Formula  Space group  System  Theory  Remark  Result
Ba2 O5 Sc2  C2/m  -  RS-DDH  -  calculated band gap 5.8 eV
C1 Ge2 Si11  Imm2  +1.6% (100) biaxial strain  r²SCAN  -  lattice constant a 3.815 Å; lattice constant b 3.730 Å; lattice constant c 37.95 Å; density 2.868 g/cm³; mean distance to the nearest neighbour 2.300 Å; shortest distance from C to its first shell of neighbours 2.115 Å
Cr2MoCo5  Cmmm  -  HSE  -  density of states within about 0.2 eV of the Fermi level 0.588 states/eV per atom
Co4 Cu1 Se8  F4̄3m  -1% (111) biaxial strain  r²SCAN  -  density of states within about 0.4 eV of the Fermi level 0.495 states/eV per atom; energy relative to the unstrained cell 0.867 meV/atom; mean in-plane stress, positive in tension -0.847 GPa
Mg1 S1 Se1 Zn1  Pm  -  GGA-PBEsol  without LO-TO splitting  highest zone-center phonon 354 cm⁻¹
Ni1 Pd1 Si2  P2₁/m  at p = 6 GPa  r2SCAN+SOC  -  density of states within about 0.2 eV of the Fermi level 0.291 states/eV per atom
Hf2 Mg1 Pt4 Zn1  R3̄m  uniaxial [0001] strain of +2.4%  HSE  -  calculated band gap 0.0 eV
C1 Si5  P3m1  -  PET-OMat-S (machine-learned potential)  -  formation energy 0.2 eV per atom
Pd5 Ru1  C2/m  uniaxial [100] strain of -1.6%  r²SCAN  -  density of states within about 0.2 eV of the Fermi level 1.516 states/eV per atom; energy relative to the unstrained cell 2.499 meV/atom; uniaxial stress, positive in tension -3.448 GPa
Mg2Al3GaTe8  C2  -  r²SCAN  -  calculated smallest direct gap 2.169 eV
Pd8 Sb1 Zn2  C2/m  -  PET-OMat-S (machine-learned potential)  without LO-TO splitting  highest zone-center phonon 209 cm⁻¹
γ-molybdenum monocarbide  P6̄m2  uniaxial [11̄00] strain of +1%  DFT-LDA  -  density of states within about 0.2 eV of the Fermi level 0.210 states/eV per atom; mean Fermi velocity 5.767 10⁵ m/s; energy relative to the unstrained cell 1.895 meV/atom; uniaxial stress, positive in tension 6.107 GPa
Cu2 In1 S4 Sc1  P222₁  -  GGA-PBEsol  doubtful  hole mass (harmonic mean over directions) 1.521 m_e
Ba1 Cu1 Ge2 Zn1  I4̄m2  -  HSE12  -  volume 21 Å³ per atom
K2AgCuTe2  P-6m2  -  AM05  -  elastic constant C13 11.74 GPa; elastic constant C33 30.03 GPa; elastic constant C44 13.25 GPa; Poisson's ratio (Hill average) 0.253; longitudinal speed of sound in a polycrystal 3.464 km/s; transverse speed of sound in a polycrystal 1.993 km/s
Sb2RuFeO6  Cm  -  LAK  -  calculated band gap 0.0 eV